Simulation summary

compound, case, method, remark, result
the gas-phase oxidative addition Co(CH2CHCH2)(CO)2 + CH3CH2I → Co(CH2CHCH2)(C2H5)I(CO)2, -, ωB97M-V//ωB97X-D3(BJ), this method missed its lab check on activation energies; backside and radical paths weren't searched, "activation enthalpy at 298 K (from separated reactants, singlet path) 119.6 kJ/mol"
the gas-phase protolysis Ti(CH3)(NH2)Cp2 + NH3 → Ti(NH2)2Cp2 + CH4, -, PBE0-D3(BJ)//ωB97X-D3(BJ), the same calculation in ωB97M-V missed its lab check on activation energies, "activation enthalpy at 298 K (from separated reactants, singlet path) 138.9 kJ/mol"
vapor-phase conversion of GeCl4 and SiF4 into GeCl3F and SiClF3 by exchange of ligands, -, ωB97M-V//ωB97X-D3(BJ), not checked against measurements, "activation enthalpy at 298 K (from separated reactants, singlet path) 162.8 kJ/mol"
vapor-phase conversion of WBr5 and SiH2I2 into WBr4I and SiH2BrI by exchange of ligands, -, PBE0-D3(BJ)//ωB97X-D3(BJ), not checked against measurements; strong spin-orbit coupling is left out, "activation enthalpy at 298 K (from separated reactants, doublet path) 42.3 kJ/mol"
oxidative addition RhCl3(g) + H2O(g) → RhH(OH)Cl3(g), -, r²SCAN-D4//ωB97X-D3(BJ), the same calculation in ωB97M-V missed its lab check on activation energies; a ground state's spin is unsure, "activation enthalpy at 298 K (from separated reactants, triplet path) 51.2 kJ/mol"
gas-phase protolysis RhCp(CO)2 + CH3CH2OH → Rh(CH3CH2O)(CO)2 + CpH, -, r²SCAN-D4//ωB97X-D3(BJ), the same calculation in ωB97M-V missed its lab check on activation energies; the saddle lies below the separated products, "activation enthalpy at 298 K (from separated reactants, singlet path) 74.4 kJ/mol"
the gas-phase protolysis Pt(CH3)(cod)F + HF → Pt(cod)F2 + CH4, "cod: 1,5-cyclooctadiene", PW6B95-D3(BJ)//ωB97X-D3(BJ), the same calculation in ωB97M-V missed its lab check on activation energies, "activation enthalpy at 298 K (from separated reactants, singlet path) 119.7 kJ/mol"
vapor-phase conversion of RhCl(PF3)2 and SiH2I2 into RhI(PF3)2 and SiH2ClI by exchange of ligands, -, r²SCAN-D4//ωB97X-D3(BJ), not checked against measurements; the saddle lies below the separated products, "activation enthalpy at 298 K (from separated reactants, singlet path) -58.5 kJ/mol"
the gas-phase protolysis Ti(OH)F3 + H2O → Ti(OH)2F2 + HF, -, CCSD(T)//ωB97X-D3(BJ), "the same calculation in ωB97M-V missed its lab check on activation energies; the saddle lies below the separated products; its basis overbinds saddles with such heavy atoms, so the barrier is probably too low", "activation enthalpy at 298 K (from separated reactants, singlet path) 27.8 kJ/mol"
gas-phase insertion TaH3Cp2 + SiH2 → TaH2(SiH3)Cp2, -, PW6B95-D3(BJ)//ωB97X-D3(BJ), the same calculation in ωB97M-V missed its lab check on activation energies, "activation enthalpy at 298 K (from separated reactants, singlet path) -124.0 kJ/mol"
gas-phase protolysis of the aluminum complex Al(CH3CH(CH3)O)(CH3)2 by N2H4 to give Al(CH3CH(CH3)O)(NH2NH)(CH3) + CH4, -, ωB97M-V//ωB97X-D3(BJ), this method missed its lab check on activation energies, "activation enthalpy at 298 K (from separated reactants, singlet path) 22.4 kJ/mol"
gas-phase protolysis of the aluminum complex Al(CH3CH(CH3)O)(CH3)2 by HBr to give Al(CH3CH(CH3)O)(CH3)Br + CH4, -, ωB97M-V//ωB97X-D3(BJ), this method missed its lab check on activation energies, "activation enthalpy at 298 K (from separated reactants, singlet path) 8.7 kJ/mol"
gas-phase protolysis Cu(P(CH3)3)Cp + CH3OH → Cu(P(CH3)3)(CH3O) + CpH, -, PW6B95-D3(BJ)//ωB97X-D3(BJ), the same calculation in ωB97M-V missed its lab check on activation energies; the saddle lies below the separated products, "activation enthalpy at 298 K (from separated reactants, singlet path) 63.4 kJ/mol"
gas-phase oxidative addition NbCp(CO)3 + CH4 → NbH(CH3)Cp(CO)3, -, PW6B95-D3(BJ)//ωB97X-D3(BJ), "the same calculation in ωB97M-V missed its lab check on activation energies; part of the path wasn't followed, so the barrier may be higher", "activation enthalpy at 298 K (from separated reactants, singlet path) 64.7 kJ/mol"
gas-phase ligand exchange SiH3N(CH3)2 + SiH(CH3)3 → SiH4 + Si(CH3)3(N(CH3)2), -, r²SCAN-D4//ωB97X-D3(BJ), not checked against measurements, "activation enthalpy at 298 K (from separated reactants, singlet path) 106.4 kJ/mol"
gas-phase protolysis Ru(EtCp)(dmpd) + HCOOH → Ru(HCOO)(dmpd) + EtCpH, "EtCpH: 1-ethylcyclopentadiene, dmpd: 2,4-dimethylpentadienyl", PBE0-D3(BJ)//ωB97X-D3(BJ), the same calculation in ωB97M-V missed its lab check on activation energies; the saddle lies below the separated products, "activation enthalpy at 298 K (from separated reactants, singlet path) 151.5 kJ/mol"
vapor-phase conversion of NbI5 and SiCl4 into NbClI4 and SiCl3I by exchange of ligands, -, r²SCAN-D4//ωB97X-D3(BJ), not checked against measurements, "activation enthalpy at 298 K (from separated reactants, singlet path) 103.7 kJ/mol"
ligand-exchange reaction SiH2(CH3)(N(CH3)2) + Al(CH3)3 → SiH(CH3)2(N(CH3)2) + AlH(CH3)2 in the gas phase, -, PW6B95-D3(BJ)//ωB97X-D3(BJ), not checked against measurements, "activation enthalpy at 298 K (from separated reactants, singlet path) 40.9 kJ/mol"
the gas-phase ligand exchange BBr2CH2CH3 + Zn(C2H5)2 → BBr(CH2CH3)2 + Zn(C2H5)Br, -, PBE0-D3(BJ)//ωB97X-D3(BJ), not checked against measurements, "activation enthalpy at 298 K (from separated reactants, singlet path) -3.9 kJ/mol"
gas-phase proton-transfer reaction SiHCl2NH2 + NH3 → SiCl2(NH2)2 + H2, -, PBE0-D3(BJ)//ωB97X-D3(BJ), the same calculation in ωB97M-V missed its lab check on activation energies, "activation enthalpy at 298 K (from separated reactants, singlet path) 112.1 kJ/mol"
gas-phase protolysis Ni(CH2CHCH2)2 + CH3C(O)OH → Ni(CH2CHCH2)(CH3C(O)O) + CH3CHCH2, -, PBE0-D3(BJ)//ωB97X-D3(BJ), the same calculation in ωB97M-V missed its lab check on activation energies, "activation enthalpy at 298 K (from separated reactants, singlet path) 31.4 kJ/mol"
gas-phase proton-transfer reaction HfFI3 + HI → HfI4 + HF, -, ωB97M-V//ωB97X-D3(BJ), this method missed its lab check on activation energies, "activation enthalpy at 298 K (from separated reactants, singlet path) 47.9 kJ/mol"
the gas-phase protolysis Sb(N(CH3)2)3 + N2H4 → Sb(N(CH3)2)2(NH2NH) + HN(CH3)2, -, r²SCAN-D4//ωB97X-D3(BJ), "the same calculation in ωB97M-V missed its lab check on activation energies; part of the path wasn't followed, so the barrier may be higher", "activation enthalpy at 298 K (from separated reactants, singlet path) 43.5 kJ/mol"
vapor-phase conversion of MoH3Cl and SiH4 into MoH4 and SiH3Cl by exchange of ligands, -, CCSD(T)//ωB97X-D3(BJ), "not checked against measurements; the saddle lies below the separated products; its basis overbinds saddles with such heavy atoms, so the barrier is probably too low", "activation enthalpy at 298 K (from separated reactants, triplet path) 60.0 kJ/mol"
vapor-phase conversion of TaBr5 and SiH2I2 into TaBr4I and SiH2BrI by exchange of ligands, -, ωB97M-V//ωB97X-D3(BJ), not checked against measurements, "activation enthalpy at 298 K (from separated reactants, singlet path) 63.8 kJ/mol"
gas-phase reaction Mo((CH3)3CN)2(N(CH3)2)2 + SiH3OH → Mo((CH3)3CN)2(N(CH3)2)(OSiH3) + HN(CH3)2, "second reactant: a molecular model of a lone silanol, in its smallest model; surface modeled: silica", ωB97M-V//ωB97X-D3(BJ), not checked against measurements, "activation enthalpy at 298 K (from separated reactants, singlet path) -14.6 kJ/mol"
gas-phase reaction Hf(CH3)2Cp2 + SiH3OSiOSiH3 → Hf(Si(CH3)(OSiH3)2)(CH3)Cp2, "second reactant: a molecular model of a twofold Si, which is a silylene; surface modeled: silica", r²SCAN-D4//ωB97X-D3(BJ), not checked against measurements, "activation enthalpy at 298 K (from separated reactants, singlet path) -17.1 kJ/mol"
gas-phase reaction Ru(cyclo[CHCHCHCHN])(EtCp) + Si(NH2)4 → Ru(cyclo[CHCHCHCHN])(NHSi(NH2)3) + EtCpH, second reactant: a molecular model of an amino group; surface modeled: silicon nitride; EtCpH: 1-ethylcyclopentadiene, PBE0-D3(BJ)//ωB97X-D3(BJ), "not checked against measurements; the saddle lies below the separated products; another of the model's groups binds in the highest saddle, which may lie too low", "activation enthalpy at 298 K (from separated reactants, singlet path) 172.0 kJ/mol"
gas-phase proton-transfer reaction TiBr2I2 + HI → TiBrI3 + HBr, -, PW6B95-D3(BJ)//ωB97X-D3(BJ), the same calculation in ωB97M-V missed its lab check on activation energies, "activation enthalpy at 298 K (from separated reactants, singlet path) 51.8 kJ/mol"
gas-phase proton-transfer reaction Al(CH3)3 + HBr → Al(CH3)2Br + CH4, -, ωB97M-V//ωB97X-D3(BJ), this method missed its lab check on activation energies, "activation enthalpy at 298 K (from separated reactants, singlet path) -2.1 kJ/mol"
vapor-phase conversion of In(CH3)3 and SiCl(CH3)3 into In(CH3)2Cl and Si(CH3)4 by exchange of ligands, -, PBE0-D3(BJ)//ωB97X-D3(BJ), not checked against measurements, "activation enthalpy at 298 K (from separated reactants, singlet path) 120.0 kJ/mol"
gas-phase silyl group transfer between SiH3N(CH3)2 and Si2Cl6 producing CH3N(CH3)SiH2SiCl3 and SiHCl3, -, PW6B95-D3(BJ)//ωB97X-D3(BJ), not checked against measurements, "activation enthalpy at 298 K (from separated reactants, singlet path) 182.0 kJ/mol"